DFT results

the gas-phase oxidative addition Ni(CO)3 + H2S → NiH(SH)(CO)3
functional: ωB97X-D3(BJ)
Ni partial charge in the first reactant (Hirshfeld scheme): -0.04 e
d(S–H) of the reacting bond in the second reactant: 1.34 Å
S–H Mayer bond order in the second reactant (reacting bond): 0.99
S Hirshfeld charge (reactant 2): -0.13 e